Relaxed structures from a DFT study of interstitial H in amorphous In-Y oxide (In:Y = 5:1)

They can include metastable forms and reference structures, such as a clean host or a free molecule. Learned potentials proposed many of the starting structures, and made any amorphous part.

A periodic cell (HIn50O90Y10, charge +1), relaxed in HSE06:
151
Lattice="12.6432 0 0 0 12.6432 0 0 0 12.6432" pbc="T T T"
O 10.857 9.335 0.033
Y 10.039 3.437 0.082
In 6.969 5.086 0.083
O 9.626 1.262 0.196
In 0.675 5.435 0.241
In 10.138 7.123 0.246
O 6.53 -0.001 0.339
O 8.994 5.399 0.552
O 0.598 7.401 0.705
In 3.988 5.953 0.77
O 6.086 6.947 0.804
O 2.335 4.41 1.042
O 2.739 12.039 1.12
In 6.561 1.983 1.169
O 12.018 4.138 1.223
H 2.384 7.802 1.176
O 8.976 11.614 1.305
O 11.991 1.045 1.392
O 3.333 7.944 1.374
In 3.442 10.113 1.399
O 4.492 2.112 1.568
In 0.839 2.535 1.607
O 7.622 9.337 1.593
O 1.096 9.851 1.728
In 0.546 11.912 1.846
In 9.892 9.872 1.933
O 6.644 4.026 2.094
In 7.047 11.462 2.109
O 10.714 7.77 2.193
O 9.716 3.131 2.339
Y 9.964 0.811 2.477
O 5.005 11.242 2.47
O 7.623 0.959 2.623
In 6.957 7.658 2.564
In 0.285 8.136 2.641
In 3.745 0.396 2.741
O 11.28 11.333 2.724
O 1.642 0.891 2.882
O 4.109 5.573 2.936
In 8.258 4.281 3.383
In 5.145 3.595 3.478
O 0.911 3.368 3.566
Y 11.41 3.91 3.691
O 8.166 6.436 3.657
O 1.647 6.896 3.702
O 3.25 9.54 3.677
In 3.737 7.53 3.834
In 2.272 4.845 3.919
O 5.018 1.511 4.019
O 9.483 9.551 4.041
O 5.815 8.335 4.133
O 11.309 1.671 4.187
In 10.072 7.464 4.217
O 6.893 11.433 4.421
O 12.208 8.665 4.529
In 5.031 10.49 4.502
In 7.03 1.052 4.612
In 0.594 1.166 4.643
In 11.338 10.578 4.702
O 6.89 3.385 4.763
O 11.536 5.979 4.755
O 3.479 12.203 4.807
O 9.574 3.932 4.933
O 0.378 11.732 4.902
O 3.763 3.685 5.013
O 9.027 0.404 5.085
Y 2.107 10.551 5.392
O 4.283 6.798 5.73
In 0.496 7.053 5.792
In 8.447 10.988 5.785
O 1.748 5.287 5.912
Y 3.838 1.503 5.987
In 10.179 1.928 6.024
Y 6.885 7.29 6.017
O 9.266 6.863 6.102
O 11.79 3.519 6.216
O 1.492 1.549 6.431
O 4.241 10.051 6.402
O 6.307 1.388 6.524
In 10.339 5.069 6.52
O 1.763 8.556 6.535
O 10.395 10.513 6.558
O 7.907 9.156 6.654
In 3.998 4.993 6.778
In 7.028 3.357 6.931
O 6.235 5.262 7.12
In 1.055 3.724 7.174
In 3.75 8.096 7.309
O 9.041 3.107 7.469
In 9.818 8.373 7.477
O 1.819 11.345 7.475
O 3.248 3.222 7.638
O 11.861 7.766 7.599
O 5.818 8.081 7.734
O 10.88 0.963 7.849
O 8.043 11.701 7.835
O 4.307 0.469 7.935
In 0.568 0.397 8.132
In 3.761 11.119 8.171
In 6.52 0.388 8.388
O 1.204 5.558 8.449
Y 0.7 9.458 8.414
In 10.186 11.669 8.488
O 10.729 5.15 8.583
O 4.035 6.196 8.624
O 0.164 2.639 8.712
O 8.259 7.175 8.719
O 5.989 2.637 8.846
Y 7.148 9.532 8.817
O 12.214 11.302 8.846
O 3.033 9.246 8.946
In 10.719 2.891 9.014
In 6.148 6.455 9.11
O 9.506 9.673 9.087
In 3.832 1.94 9.325
O 5.54 11.123 9.306
In 12.272 6.404 9.506
O 1.809 0.811 9.827
In 2.625 5.423 9.979
In 9.149 5.794 10.012
O 0.371 8.294 10.234
O 7.266 0.768 10.338
In 7.348 2.934 10.349
O 9.33 3.612 10.404
O 5.884 8.188 10.407
O 3.04 3.426 10.531
O 7.117 5.194 10.497
In 0.931 2.726 10.647
O 10.088 11.876 10.798
O 0.717 4.865 10.95
Y 3.761 8.661 10.912
O 11.573 2.303 11.111
O 10.865 6.281 11.131
In 9.583 9.772 11.115
O 4.167 0.712 11.175
O 7.559 10.549 11.216
In 5.56 11.778 11.341
O 3.12 6.678 11.566
O 2.416 10.233 11.635
O 8.633 7.96 11.714
In 2.245 12.415 11.683
In 8.387 12.522 11.91
In 11.411 0.446 11.985
Y 0.425 9.386 12.139
In 6.772 8.754 12.256
O 0.256 11.716 12.29
O 7.57 3.038 12.394
O 4.99 4.454 12.428
O 4.974 9.965 12.416
O 1.728 1.873 12.475
In 3.585 2.924 12.533

A periodic cell (HIn50O90Y10, charge +1), relaxed in r2SCAN:
151
Lattice="12.6432 0 0 0 12.6432 0 0 0 12.6432" pbc="T T T"
Y 10.082 3.452 0.043
O 9.647 1.278 0.143
In 7.015 5.097 0.069
O 10.856 9.388 0.078
In 0.754 5.449 0.211
In 10.303 7.077 0.28
O 6.534 12.629 0.315
O 6.175 6.95 0.72
O 12.608 7.257 0.69
O 9.018 5.388 0.799
In 4.05 6.016 0.782
In 6.561 1.97 1.132
O 2.383 4.43 1.08
O 2.732 11.921 1.086
O 12.086 4.091 1.189
O 12.008 0.995 1.345
O 9.002 11.637 1.298
O 4.485 2.065 1.515
In 3.425 9.98 1.469
In 0.867 2.471 1.561
O 3.68 7.901 1.625
O 7.613 9.395 1.558
O 1.06 9.687 1.696
In 0.558 11.81 1.777
O 6.632 3.998 2.018
In 9.858 9.891 1.992
In 7.037 11.474 2.098
O 9.778 3.085 2.318
H 2.329 7.158 2.288
O 10.486 7.845 2.263
Y 9.997 0.811 2.453
In 6.835 7.768 2.52
O 4.995 11.234 2.469
O 7.653 0.958 2.579
In 3.748 0.37 2.689
In 0.058 8.033 2.736
O 1.632 0.806 2.821
O 11.333 11.327 2.756
O 4.262 5.512 2.977
In 8.315 4.391 3.144
O 1.825 6.823 3.085
O 1.015 3.312 3.54
In 5.258 3.599 3.523
Y 11.519 4.007 3.548
O 7.834 6.504 3.745
O 3.217 9.564 3.744
In 2.393 4.802 3.801
In 3.913 7.59 3.815
O 5.06 1.508 3.985
O 9.544 9.54 4.144
O 11.334 1.773 4.151
O 11.943 6.446 4.23
In 9.877 7.175 4.154
O 5.853 8.508 4.184
O 6.902 11.468 4.414
O 9.79 4.888 4.48
In 4.986 10.585 4.538
In 7.101 1.049 4.574
In 0.645 1.202 4.589
O 0.16 9.04 4.599
O 7.12 3.36 4.682
In 11.382 10.585 4.748
O 3.404 12.236 4.782
O 9.121 0.352 5.016
O 3.838 3.675 5.046
O 0.26 11.905 5.224
Y 1.976 10.488 5.38
O 1.75 5.385 5.736
O 4.338 6.817 5.709
In 8.484 10.938 5.726
Y 3.844 1.494 5.95
In 0.457 7.137 5.904
In 10.322 1.78 6.009
Y 6.89 7.308 5.961
O 11.748 3.675 6.055
O 9.322 6.876 6.15
O 1.504 1.652 6.396
O 4.212 10.075 6.415
O 6.327 1.376 6.474
In 10.164 4.987 6.572
O 10.42 10.489 6.619
O 1.81 8.528 6.657
O 7.911 9.152 6.652
In 4.018 5.015 6.763
In 6.999 3.345 6.862
O 9.096 3.182 7.134
In 1.058 3.791 7.073
O 6.25 5.259 7.085
In 3.781 8.116 7.319
In 9.857 8.429 7.443
O 1.827 11.331 7.501
O 3.235 3.272 7.64
O 11.879 7.773 7.599
O 5.831 8.079 7.724
O 8.077 11.711 7.799
O 4.322 0.476 7.9
O 10.881 0.988 7.878
In 0.593 0.38 8.044
In 3.761 11.124 8.187
In 6.527 0.366 8.358
O 1.207 5.6 8.358
Y 0.734 9.463 8.504
In 10.188 11.651 8.51
O 0.184 2.692 8.632
O 10.716 5.118 8.59
O 4.05 6.206 8.636
O 8.255 7.16 8.694
O 6.008 2.642 8.782
Y 7.166 9.524 8.805
O 12.226 11.323 8.872
O 3.058 9.239 8.985
In 10.774 2.887 9.052
In 6.171 6.444 9.086
O 9.515 9.646 9.103
In 3.831 1.94 9.293
O 5.569 11.121 9.278
In 12.256 6.324 9.528
O 1.817 0.815 9.77
In 2.621 5.438 9.952
In 9.133 5.83 10.035
O 7.245 0.752 10.326
In 7.311 2.916 10.345
O 9.296 3.559 10.327
O 0.267 8.213 10.264
O 5.904 8.16 10.393
O 3.071 3.442 10.511
O 7.124 5.179 10.498
In 0.973 2.7 10.586
O 10.088 11.872 10.766
O 0.744 4.846 10.9
Y 3.773 8.638 10.94
O 4.168 0.685 11.126
O 11.609 2.304 11.075
In 9.622 9.738 11.13
O 10.853 6.003 11.2
O 7.592 10.515 11.193
In 5.554 11.748 11.329
O 2.362 10.19 11.535
O 2.941 6.7 11.645
In 2.257 12.365 11.641
O 8.727 7.855 11.692
In 11.427 0.424 11.946
In 8.399 12.511 11.896
In 6.829 8.729 12.213
Y 0.406 9.307 12.181
O 0.257 11.666 12.242
O 1.767 1.849 12.43
O 7.611 3.049 12.38
O 4.999 4.512 12.372
O 4.981 9.946 12.391
In 3.608 2.963 12.518

A periodic cell (HIn50O90Y10, charge +1), relaxed in HSE06:
151
Lattice="12.6432 0 0 0 12.6432 0 0 0 12.6432" pbc="T T T"
Y 10.062 3.417 0.066
In 7.023 5.092 0.069
O 10.864 9.408 0.06
O 9.648 1.257 0.153
In 0.712 5.418 0.231
In 10.295 7.097 0.245
O 6.542 12.629 0.293
O 9.053 5.374 0.66
O 6.199 6.949 0.735
O 12.603 7.239 0.683
In 4.054 6.058 0.781
In 6.54 1.964 1.132
O 2.394 4.515 1.065
O 2.709 11.912 1.119
O 12.072 4.049 1.192
O 8.991 11.633 1.318
O 11.989 0.957 1.352
In 3.423 9.98 1.446
O 4.473 2.036 1.475
In 0.828 2.426 1.579
O 3.688 7.912 1.649
O 7.595 9.402 1.575
O 1.028 9.676 1.697
In 0.541 11.786 1.784
O 6.645 3.988 2.04
In 9.854 9.888 1.985
In 7.025 11.478 2.08
O 10.473 7.842 2.236
O 9.763 3.082 2.337
H 2.323 7.15 2.313
Y 9.979 0.795 2.46
In 6.844 7.77 2.529
O 4.991 11.245 2.464
O 7.625 0.955 2.581
In 3.733 0.372 2.696
In 0.045 8.022 2.724
O 1.609 0.794 2.838
O 11.317 11.318 2.763
O 4.241 5.508 2.996
O 1.821 6.831 3.105
In 8.298 4.346 3.209
O 1.017 3.328 3.511
In 5.249 3.623 3.54
Y 11.517 3.988 3.571
O 7.851 6.495 3.728
O 3.227 9.566 3.748
In 2.381 4.814 3.838
In 3.912 7.593 3.827
O 5.032 1.538 3.976
In 9.875 7.175 4.139
O 9.558 9.52 4.135
O 11.328 1.763 4.169
O 11.925 6.463 4.215
O 5.852 8.479 4.191
O 6.895 11.459 4.42
O 9.796 4.883 4.482
In 4.984 10.581 4.525
In 7.067 1.036 4.572
In 0.625 1.174 4.603
O 0.166 9.027 4.59
O 7.09 3.354 4.699
In 11.389 10.558 4.74
O 3.422 12.24 4.786
O 9.091 0.373 5.018
O 3.833 3.694 5.068
O 0.276 11.867 5.183
Y 1.994 10.489 5.379
O 1.687 5.387 5.743
O 4.291 6.812 5.725
In 8.481 10.941 5.725
In 0.448 7.165 5.88
Y 3.835 1.506 5.955
In 10.293 1.785 6.018
Y 6.899 7.31 5.974
O 11.74 3.67 6.062
O 9.34 6.879 6.142
O 1.49 1.647 6.393
O 4.218 10.07 6.402
O 6.316 1.376 6.472
In 10.163 4.985 6.571
O 10.41 10.493 6.598
O 1.808 8.537 6.663
O 7.917 9.151 6.652
In 4.035 5.011 6.793
In 6.986 3.338 6.872
O 9.072 3.202 7.101
In 1.05 3.796 7.089
O 6.247 5.253 7.08
In 3.783 8.123 7.323
In 9.857 8.434 7.437
O 1.848 11.348 7.499
O 3.233 3.268 7.65
O 11.881 7.779 7.589
O 5.835 8.073 7.719
O 8.091 11.725 7.782
O 4.32 0.489 7.899
O 10.846 1.014 7.886
In 0.621 0.39 8.067
In 3.789 11.133 8.158
In 6.538 0.369 8.354
O 1.225 5.575 8.397
Y 0.748 9.485 8.484
In 10.187 11.659 8.494
O 0.199 2.68 8.644
O 10.739 5.096 8.576
O 4.062 6.2 8.646
O 8.263 7.141 8.691
O 6.028 2.634 8.789
Y 7.174 9.518 8.797
O 12.223 11.344 8.822
O 3.074 9.273 8.978
In 10.798 2.882 9.066
In 6.181 6.453 9.096
O 9.518 9.652 9.095
O 5.601 11.124 9.238
In 3.822 1.918 9.311
In 12.279 6.361 9.5
O 1.802 0.824 9.805
In 2.639 5.429 9.973
In 9.15 5.795 10.003
O 0.323 8.248 10.236
O 7.283 0.761 10.304
In 7.331 2.913 10.343
O 9.315 3.556 10.329
O 5.922 8.173 10.386
O 3.092 3.427 10.53
O 7.139 5.175 10.489
In 0.978 2.703 10.607
O 10.092 11.874 10.766
O 0.758 4.84 10.926
Y 3.786 8.654 10.92
O 4.155 0.563 11.063
O 11.619 2.286 11.085
O 10.863 6.15 11.104
In 9.619 9.752 11.123
O 7.592 10.53 11.193
In 5.583 11.712 11.309
O 3.017 6.72 11.607
O 2.386 10.16 11.623
O 8.717 7.915 11.723
In 2.271 12.35 11.669
In 11.428 0.41 11.948
In 8.399 12.517 11.886
In 6.83 8.733 12.219
Y 0.411 9.295 12.182
O 0.273 11.671 12.237
O 7.584 3.034 12.377
O 5.006 4.536 12.415
O 4.999 9.936 12.382
O 1.776 1.881 12.461
In 3.571 3.05 12.572

A periodic cell (HIn50O90Y10, charge +1), relaxed in r2SCAN:
151
Lattice="12.6432 0 0 0 12.6432 0 0 0 12.6432" pbc="T T T"
O 10.888 9.427 0.035
Y 10.065 3.429 0.083
In 7.005 5.098 0.092
O 9.615 1.26 0.2
In 0.733 5.455 0.249
In 10.282 7.119 0.25
O 6.491 12.627 0.382
O 9.069 5.396 0.503
O 0.033 7.319 0.627
O 6.181 6.946 0.779
In 4 6.075 0.864
O 2.329 4.444 1.148
O 2.758 11.916 1.082
In 6.551 1.986 1.186
O 12.04 4.13 1.233
O 8.974 11.626 1.319
O 11.992 1.008 1.363
O 4.468 2.119 1.565
In 0.819 2.52 1.621
O 7.539 9.393 1.625
O 1.145 9.744 1.634
In 3.445 9.98 1.641
O 3.747 7.945 1.711
In 0.562 11.859 1.817
In 9.854 9.872 1.941
O 6.651 4.024 2.088
O 10.582 7.841 2.244
In 7.037 11.474 2.165
O 9.708 3.136 2.341
Y 9.968 0.812 2.485
O 4.989 11.227 2.529
O 7.636 0.967 2.633
In 6.863 7.699 2.593
In 0.253 8.088 2.594
In 3.746 0.381 2.72
O 11.325 11.287 2.702
O 1.642 0.841 2.845
O 4.151 5.491 3.005
In 8.248 4.309 3.389
In 5.142 3.594 3.499
O 0.913 3.309 3.605
Y 11.407 3.925 3.671
O 8.079 6.465 3.712
O 1.604 6.856 3.651
In 3.718 7.541 3.812
O 3.18 9.585 3.811
In 2.285 4.812 3.886
O 5.034 1.499 4
O 9.435 9.631 4.093
O 11.314 1.676 4.156
In 10.019 7.501 4.244
O 5.812 8.407 4.223
O 12.193 8.669 4.497
O 6.881 11.469 4.455
In 7.047 1.065 4.626
In 0.617 1.206 4.634
In 5.023 10.516 4.582
O 11.508 5.99 4.739
In 11.331 10.591 4.711
O 6.888 3.395 4.783
O 3.449 12.246 4.827
O 9.563 3.926 4.937
O 0.331 11.787 4.965
O 9.061 0.38 5.063
O 3.75 3.646 5.062
Y 2.067 10.609 5.443
O 4.27 6.802 5.723
In 0.493 7.058 5.746
In 8.465 10.974 5.776
O 1.751 5.294 5.886
Y 3.845 1.508 5.995
In 10.191 1.92 6.009
Y 6.872 7.29 6.002
O 9.245 6.861 6.115
O 11.795 3.513 6.18
O 1.503 1.57 6.444
O 6.291 1.382 6.529
In 10.347 5.076 6.505
O 1.73 8.575 6.515
O 4.221 10.111 6.469
O 10.426 10.478 6.605
O 7.896 9.156 6.661
In 3.952 5.015 6.791
In 7.012 3.359 6.947
O 6.19 5.264 7.142
In 1.053 3.721 7.154
In 3.732 8.132 7.264
O 9.023 3.053 7.482
In 9.809 8.372 7.491
O 1.779 11.376 7.53
O 11.851 7.747 7.603
O 3.227 3.263 7.692
O 5.793 8.084 7.739
O 10.901 0.942 7.835
O 8.042 11.698 7.841
O 4.296 0.486 7.965
In 0.524 0.421 8.139
In 3.713 11.152 8.248
In 6.505 0.377 8.39
O 1.206 5.563 8.423
Y 0.658 9.467 8.402
In 10.173 11.662 8.51
O 10.707 5.123 8.562
O 0.139 2.661 8.7
O 4.004 6.282 8.72
O 8.237 7.181 8.718
O 5.976 2.647 8.848
Y 7.135 9.528 8.811
O 2.989 9.231 8.912
O 12.199 11.309 8.938
In 10.695 2.885 9.009
In 6.154 6.423 9.089
O 9.487 9.664 9.107
In 3.838 1.98 9.346
O 5.526 11.106 9.313
In 12.257 6.41 9.454
O 1.801 0.867 9.82
In 2.578 5.435 10.005
In 9.136 5.795 10.018
O 0.448 8.288 10.227
O 7.217 0.748 10.366
In 7.347 2.925 10.353
O 9.333 3.606 10.423
O 5.9 8.138 10.428
O 7.112 5.173 10.494
In 0.911 2.751 10.637
O 3.035 3.463 10.569
Y 3.785 8.492 10.766
O 10.043 11.875 10.801
O 0.672 4.867 10.948
O 10.85 6.38 11.024
O 11.567 2.278 11.107
In 9.556 9.761 11.139
O 4.167 0.74 11.181
O 7.507 10.542 11.245
In 5.554 11.794 11.339
O 2.457 10.331 11.378
O 2.922 6.711 11.691
In 2.223 12.569 11.703
O 8.656 7.978 11.81
H 3.279 10.404 11.924
In 8.36 12.517 11.948
In 11.395 0.41 11.974
Y 0.381 9.356 12.115
In 6.748 8.756 12.287
O 4.803 9.956 12.328
O 0.294 11.696 12.256
O 7.556 3.037 12.399
O 4.964 4.582 12.444
O 1.74 1.923 12.49
In 3.589 3.037 12.577

A periodic cell (HIn50O90Y10, charge +1), relaxed in HSE06:
151
Lattice="12.6432 0 0 0 12.6432 0 0 0 12.6432" pbc="T T T"
O 10.897 9.442 0.022
Y 10.048 3.411 0.085
In 7.003 5.098 0.093
O 9.612 1.252 0.204
In 10.266 7.122 0.228
In 0.688 5.424 0.268
O 9.075 5.386 0.449
O 6.502 12.627 0.364
O 0.034 7.302 0.626
O 6.207 6.951 0.792
In 3.993 6.106 0.865
O 2.341 4.523 1.124
O 2.745 11.901 1.096
In 6.528 1.983 1.185
O 12.032 4.083 1.232
O 8.973 11.626 1.34
O 11.976 0.969 1.368
O 4.453 2.081 1.515
In 0.782 2.471 1.633
O 7.519 9.403 1.636
O 1.146 9.724 1.63
O 3.771 7.957 1.735
In 3.448 9.981 1.659
In 0.554 11.832 1.806
In 9.862 9.875 1.937
O 6.649 4.008 2.105
O 10.568 7.839 2.216
In 7.032 11.481 2.151
O 9.711 3.134 2.349
Y 9.953 0.812 2.485
O 4.987 11.242 2.534
O 7.612 0.966 2.632
In 6.876 7.706 2.602
In 0.256 8.074 2.582
In 3.734 0.388 2.721
O 11.338 11.265 2.712
O 1.618 0.809 2.857
O 4.132 5.485 3.022
In 8.251 4.296 3.395
In 5.155 3.626 3.537
O 0.926 3.313 3.578
Y 11.414 3.904 3.695
O 8.097 6.454 3.685
O 1.607 6.86 3.656
In 3.72 7.538 3.824
O 3.193 9.587 3.826
In 2.28 4.816 3.92
O 5.011 1.535 3.989
O 9.446 9.616 4.082
O 11.316 1.664 4.166
In 10.024 7.489 4.22
O 5.819 8.384 4.233
O 12.173 8.637 4.471
O 6.878 11.466 4.458
In 7.022 1.065 4.622
In 0.602 1.161 4.644
In 5.032 10.51 4.575
O 11.507 5.983 4.732
In 11.339 10.557 4.707
O 6.897 3.395 4.792
O 3.462 12.261 4.83
O 9.57 3.93 4.935
O 0.332 11.749 4.99
O 9.033 0.406 5.067
O 3.759 3.668 5.09
Y 2.098 10.627 5.462
O 4.23 6.8 5.739
In 0.492 7.072 5.731
In 8.461 10.98 5.772
O 1.715 5.295 5.9
Y 3.839 1.521 6.002
In 10.176 1.925 6.011
Y 6.89 7.298 6.021
O 9.26 6.877 6.103
O 11.789 3.513 6.185
O 1.487 1.564 6.439
O 6.282 1.39 6.526
In 10.353 5.085 6.491
O 1.723 8.591 6.513
O 4.235 10.113 6.462
O 10.406 10.485 6.583
O 7.898 9.163 6.666
In 3.957 5.016 6.819
In 7.01 3.357 6.951
O 6.193 5.259 7.14
In 1.042 3.727 7.169
In 3.737 8.14 7.261
O 9.015 3.057 7.473
In 9.811 8.381 7.487
O 1.806 11.385 7.548
O 11.85 7.762 7.599
O 3.215 3.259 7.7
O 5.799 8.078 7.739
O 10.889 0.955 7.834
O 8.048 11.714 7.827
O 4.299 0.494 7.965
In 0.531 0.426 8.147
In 3.741 11.156 8.238
In 6.511 0.384 8.388
Y 0.674 9.479 8.398
O 10.712 5.122 8.543
O 1.209 5.553 8.462
In 10.171 11.667 8.49
O 0.131 2.667 8.71
O 4.017 6.258 8.717
O 8.245 7.167 8.708
Y 7.144 9.525 8.805
O 5.985 2.64 8.856
O 3.01 9.237 8.903
O 12.193 11.316 8.882
In 10.694 2.885 8.992
In 6.162 6.427 9.091
O 9.483 9.672 9.103
O 5.551 11.105 9.292
In 3.829 1.969 9.356
In 12.258 6.43 9.444
O 1.771 0.886 9.842
In 2.591 5.438 10.025
In 9.144 5.769 9.991
O 0.43 8.312 10.215
O 7.241 0.754 10.352
In 7.35 2.921 10.356
O 9.335 3.591 10.407
O 5.927 8.149 10.424
O 7.123 5.174 10.486
In 0.904 2.759 10.646
O 3.047 3.456 10.584
Y 3.818 8.52 10.755
O 10.048 11.879 10.802
O 0.691 4.867 10.971
O 10.834 6.413 10.988
O 4.149 0.642 11.117
O 11.572 2.272 11.123
In 9.562 9.775 11.132
O 7.515 10.55 11.253
In 5.568 11.767 11.331
O 2.451 10.318 11.387
O 2.988 6.744 11.655
In 2.223 12.572 11.713
O 8.663 8.021 11.835
H 3.257 10.4 11.943
In 8.361 12.522 11.94
In 11.392 0.406 11.975
Y 0.382 9.345 12.114
In 6.756 8.761 12.295
O 4.814 9.951 12.324
O 0.299 11.7 12.251
O 7.53 3.035 12.399
O 1.743 1.942 12.513
O 4.965 4.606 12.48
In 3.554 3.107 12.616

A periodic cell (HIn50O90Y10, charge -1), relaxed in r2SCAN:
151
Lattice="12.6432 0 0 0 12.6432 0 0 0 12.6432" pbc="T T T"
Y 10.033 3.427 0.024
O 10.872 9.463 0.03
In 7.001 5.098 0.09
O 9.628 1.264 0.183
In 10.302 7.134 0.205
O 6.517 0.007 0.345
In 0.598 5.401 0.393
O 12.611 7.35 0.437
O 9.058 5.407 0.507
In 3.982 6.09 0.833
O 6.206 6.95 0.776
O 12.008 3.857 1.09
O 2.342 4.479 1.124
O 2.722 11.93 1.135
In 6.535 1.989 1.172
O 8.981 11.637 1.303
O 11.997 0.913 1.375
In 3.443 9.991 1.471
O 4.456 2.11 1.552
In 0.832 2.403 1.624
O 7.599 9.384 1.609
O 3.729 7.957 1.676
O 1.086 9.664 1.685
In 0.551 11.776 1.832
In 9.863 9.869 1.933
O 6.65 4.016 2.079
In 7.044 11.474 2.121
O 10.518 7.821 2.214
O 9.705 3.148 2.313
Y 9.975 0.817 2.47
H 0.034 5.872 2.453
In 0.257 7.864 2.541
O 5.008 11.251 2.484
O 7.633 0.976 2.614
In 6.929 7.693 2.577
In 3.744 0.37 2.73
O 11.292 11.291 2.73
O 1.635 0.804 2.888
O 4.157 5.51 2.987
In 8.261 4.299 3.371
In 5.133 3.618 3.488
O 0.94 3.314 3.574
Y 11.451 3.983 3.592
O 8.09 6.44 3.719
O 1.746 6.973 3.828
In 3.788 7.594 3.797
O 3.231 9.639 3.759
In 2.259 4.878 3.87
O 5.035 1.52 3.99
O 11.331 1.706 4.114
O 9.426 9.618 4.097
In 10.056 7.488 4.241
O 5.861 8.416 4.194
O 12.145 8.591 4.447
O 6.895 11.477 4.436
In 5.037 10.529 4.539
In 7.049 1.069 4.606
In 0.6 1.196 4.651
In 11.358 10.533 4.695
O 6.896 3.402 4.771
O 11.515 5.966 4.835
O 3.48 12.255 4.842
O 9.611 3.926 4.893
O 9.068 0.397 5.038
O 3.742 3.666 5.044
O 0.342 11.758 4.965
Y 2.101 10.595 5.415
O 4.322 6.815 5.722
In 8.481 10.966 5.747
In 0.511 7.072 5.764
O 1.757 5.281 5.917
Y 3.852 1.526 5.99
In 10.206 1.942 5.966
Y 6.88 7.285 6.003
O 9.238 6.858 6.106
O 11.813 3.479 6.203
O 1.511 1.555 6.444
O 4.244 10.093 6.442
O 6.3 1.383 6.513
In 10.364 5.066 6.492
O 1.742 8.597 6.535
O 10.438 10.48 6.585
O 7.905 9.161 6.658
In 3.954 5.013 6.776
In 7.015 3.362 6.936
O 6.214 5.265 7.138
In 1.069 3.716 7.174
In 3.743 8.117 7.283
O 9.032 3.066 7.443
In 9.824 8.368 7.471
O 1.802 11.378 7.511
O 11.863 7.749 7.584
O 3.246 3.228 7.669
O 5.805 8.089 7.737
O 10.91 0.953 7.803
O 8.055 11.71 7.811
O 4.31 0.476 7.949
In 0.552 0.42 8.144
In 3.736 11.138 8.217
In 6.509 0.374 8.378
Y 0.676 9.471 8.41
O 10.718 5.111 8.547
O 1.21 5.537 8.477
In 10.183 11.675 8.479
O 0.173 2.65 8.721
O 4.002 6.22 8.657
O 8.238 7.178 8.696
O 5.963 2.641 8.828
Y 7.154 9.52 8.813
O 3.012 9.239 8.926
O 12.207 11.317 8.907
In 10.712 2.871 8.982
In 6.122 6.446 9.101
O 9.508 9.67 9.08
O 5.545 11.1 9.302
In 3.813 1.945 9.351
In 12.259 6.382 9.495
O 1.813 0.84 9.835
In 9.118 5.781 9.982
In 2.598 5.475 10.056
O 0.351 8.281 10.19
O 7.25 0.761 10.329
In 7.321 2.927 10.334
O 9.308 3.585 10.37
O 5.919 8.176 10.407
O 7.096 5.178 10.483
O 3.051 3.461 10.559
In 0.92 2.752 10.677
O 10.063 11.906 10.758
Y 3.787 8.69 10.887
O 0.73 4.872 11.042
O 10.832 6.224 11.039
O 11.554 2.26 11.058
In 9.597 9.788 11.11
O 4.178 0.679 11.152
O 7.56 10.556 11.21
In 5.557 11.753 11.348
O 2.411 10.25 11.522
O 3.041 6.79 11.638
O 8.695 7.966 11.724
In 2.266 12.404 11.685
In 8.378 12.529 11.913
In 11.416 0.408 11.97
Y 0.424 9.362 12.095
In 6.806 8.744 12.264
O 0.277 11.683 12.26
O 7.542 3.034 12.378
O 4.965 4.575 12.446
O 4.983 9.959 12.403
O 1.766 1.861 12.484
In 3.558 3.053 12.585
